formula; symmetry; functional; density [g/cm³]; energy above competing phases [meV/atom]; states at Fermi level [per eV per atom]
Sr9Fe5WO21; C2/m; r2SCAN+U; 5.69; 8; 0.11